DFT results

Q: What does DFT (PBEsol) give for Br2 Cu1 F1 Ta1 [No. 47]?
A: The ΔEf is -0.62 eV/atom.

Q: What does PBE+U give for As1 Ba2 Cr1 O6 [No. 225]?
A: The ΔEf is -2.49 eV/atom.